{"formula": "Dy₂AgO₄", "sg": "Cmce, No. 64", "xc": "r2SCAN+rVV10", "remark": "4f moments left out", "net magnetic moment μ [μB per atom]": 0.0}
{"formula": "K3BiTe3", "sg": "P213", "xc": "r2SCAN+rVV10", "net magnetic moment μ [μB per atom]": 0.0}
{"formula": "cobaltkieserite (CoSO₄·H₂O)", "xc": "r2SCAN+U", "net magnetic moment μ [μB per atom]": 0.0}
{"formula": "BaHf₄S₈", "sg": "R3̄m, No. 166", "xc": "r2SCAN+rVV10", "net magnetic moment μ [μB per atom]": 0.0}
{"formula": "BiCuSe", "sg": "Pnma", "xc": "r2SCAN+rVV10", "net magnetic moment μ [μB per atom]": 0.0}
{"formula": "La₁₂Ni₂₃Rh₃₆Au", "sg": "P6̄m2, No. 187", "xc": "r2SCAN meta-GGA", "net magnetic moment μ [μB per atom]": 0.0}
{"formula": "AgAuSe₄", "sg": "P2₁/m, No. 11", "xc": "r2SCAN meta-GGA", "net magnetic moment μ [μB per atom]": 0.0}
{"formula": "ordered In₀.₁₂₅Ga₁.₈₇₅TeSe₄", "sg": "I4̄, No. 82", "xc": "HSEsol", "net magnetic moment μ [μB per atom]": 0.0}
{"formula": "ErAgSn", "sg": "P6₃mc, No. 186", "xc": "r2SCAN+rVV10", "remark": "4f moments left out", "net magnetic moment μ [μB per atom]": 0.0}
{"formula": "Rh₁₈Zn₁₀GeB₈", "sg": "P4/mbm, No. 127", "xc": "r2SCAN meta-GGA", "net magnetic moment μ [μB per atom]": 0.0}
{"formula": "Cu2MoO4", "sg": "Fddd", "xc": "r2SCANh", "net magnetic moment μ [μB per atom]": 0.0}
{"formula": "LaSc₇In₂₄S₄₈", "sg": "R3, No. 146", "xc": "r2SCANh", "net magnetic moment μ [μB per atom]": 0.0}